crystal, symmetry, theory, enthalpy of formation [eV/atom]
Rh1 Ru1 Ta1, "P63/mmc, no. 194", PET-OMat-S (machine-learned potential), -0.32